DFT results

monoclinic NaYCl4 (P2/m, No. 10) by r2SCAN+rVV10 → magnetic moment 0.0 Bohr magnetons per atom
monoclinic GeICl2 (C2/m, No. 12) by rev-vdW-DF2 → magnetic moment 0.0 Bohr magnetons per atom